HSE06 ΔSCF on r2SCAN+rVV10 geometries gives a surface O atom (bonded to H and Ta, and to Al of the adsorbate; 0.7 Å below the adsorbate-free surface's top heavy atom; one of 2 alike) beside the adsorbed product of the step O-H* + O-AlMe(OiPr)* → (O)2Al(OiPr)* + CH4 (earlier: AlMe2(OiPr) monomer binds at O-H and loses Me as CH4) on non-crystalline Ta2O5 carrying 4.7 OH per nm² of surface (adsorption density 0.79 nm⁻²) (remark: its lab check passed, but had no case like this; one small patch, and a learned potential made the glass; the surface is metastable, as it has a lower form; the product may have lower forms) a core-level O 1s binding energy (from the vacuum level of the adsorbate-free surface, calibrated to one measured line) of 537.78 eV and a core-level O 1s binding-energy shift (relative to the substrate's own line) of 2.47 eV.
PBEsol ΔSCF on r2SCAN+rVV10 geometries predicts that a surface O atom (bonded to H and 2 Zr, and to Hf of the adsorbate; 0.2 Å below the adsorbate-free surface's top heavy atom) beside the adsorbed product of the step O-H* + O-HfCl3* → (O)2HfCl2* + HCl (earlier: HfCl4 binds at O-H and loses Cl as HCl) on ZrO2(-111) (monoclinic, hydroxylated, bridging OH at 4.5 nm⁻²) (adsorption density 0.75 nm⁻²) (remark: its lab check passed, but had no case like this; the product may have lower forms) has a core-level O 1s binding energy (from the vacuum level of the adsorbate-free surface, calibrated to one measured line) of 536.16 eV and a core-level O 1s binding-energy shift (relative to the substrate's own line) of 1.33 eV.
r2SCAN ΔSCF on r2SCAN+rVV10 geometries predicts that a surface O atom (bonded to 4 La; 1.1 Å below the adsorbate-free surface's top heavy atom) beside reacted SiH2I2 (split into H2ISi (on La and O) and I (on La)) on pristine (0001) facet of hexagonal-phase La2O3 (adsorption density 0.83 nm⁻²) (remark: its lab check passed, but had no case like this; other products may be lower; a little less sure, as it converged slowly) has a core-level O 1s binding energy (from the vacuum level of the adsorbate-free surface, calibrated to one measured line) of 532.81 eV.
r2SCAN ΔSCF on r2SCAN+rVV10 geometries gives a surface O atom (bonded to H and 3 Zn; level with the adsorbate-free surface's top heavy atom) beside reacted acetic acid (split into C2H3O2 (on Zn) and H (on O)) on clean wurtzite ZnO(10-10) (adsorption density 0.75 nm⁻²) (remark: other products may be lower) a core-level O 1s binding energy (from the vacuum level of the adsorbate-free surface, calibrated to one measured line) of 537.63 eV, a core-level O 1s binding-energy shift (relative to the substrate's own line) of 2.16 eV, an initial-state part of the O 1s shift (relative to the substrate's own line) of 1.04 eV and a final-state (screening) part of the O 1s shift (relative to the substrate's own line) of 1.12 eV.
HSE06 ΔSCF on r2SCAN+rVV10 geometries gives a surface O atom (bonded to 2 Hf, and to C of the adsorbate; 1.0 Å below the adsorbate-free surface's top heavy atom) beside intact adsorbed hexafluoroacetylacetone (enol) on hydroxyl-covered m-HfO2(-111) with terminal OH at 2.3/nm², bridging OH at 2.3/nm² and H2O at 2.3/nm² (adsorption density 0.76 nm⁻²) (remark: its lab check passed, but had no case like this; at best metastable, as a reacted form is lower; a bond of the surface opens) a core-level O 1s binding energy (from the vacuum level of the adsorbate-free surface, calibrated to one measured line) of 536.26 eV and a core-level O 1s binding-energy shift (relative to the substrate's own line) of 1.53 eV.
PBEsol ΔSCF on r2SCAN+rVV10 geometries predicts that an O atom (bonded to C, and to Al of the surface; O-C 1.17 Å, O-surface Al 2.05 Å; one of 2 alike) of intact adsorbed dicobalt hexacarbonyl tert-butylacetylene on clean α-Al2O3(0001) (adsorption density 0.73 nm⁻²) (remark: its lab check passed, but had no case like this; a bond of the surface opens; less sure, as electrons probably drifted into a level that the hole pulls down) has a core-level O 1s binding energy (from the vacuum level of the adsorbate-free surface, calibrated to one measured line) of 539.72 eV and a core-level O 1s binding-energy shift (relative to the substrate's own line) of 4.26 eV.
r2SCAN ΔSCF on r2SCAN+rVV10 geometries predicts that a surface O atom (bonded to Al, and to Si of the adsorbate; level with the adsorbate-free surface's top heavy atom) beside reacted SiH2Cl2 (split into ClH2Si (on O) and Cl (with no bond to the surface)) on AlN(0001) with H2O adsorbed on a quarter of the first-layer Al atoms and OH on all the others (adsorption density 1.00 nm⁻²) (remark: its lab check passed, but had no case like this; the slab has an unscreened polarization field; the surface is metastable, as it has a lower form; the slab's own field lowers the top's lines by roughly 0.55 eV against the substrate's; other products may be lower) has a core-level O 1s binding energy (from the vacuum level of the adsorbate-free surface, calibrated to one measured line) of 535.69 eV.
HSE06 ΔSCF on r2SCAN+rVV10 geometries predicts that an O atom (in C2H7OSn; bonded to H and Sn; accepting an H bond from O, donating an H bond to O) of the adsorbed product of the step O-SnMe3* + H2O → O-SnMe2(OH)* + CH4 (earlier: SnMe4 binds at O-H and loses Me as CH4) on non-crystalline InGaZnO4 carrying 6.9 OH per nm² of surface (adsorption density 0.86 nm⁻²) (remark: its lab check passed, but had no case like this; one small patch, and a learned potential made the glass; the surface is metastable, as it has a lower form; the product may have lower forms) has a core-level O 1s binding energy (from the vacuum level of the adsorbate-free surface, calibrated to one measured line) of 536.12 eV and a core-level O 1s binding-energy shift (relative to the substrate's own line) of 1.58 eV.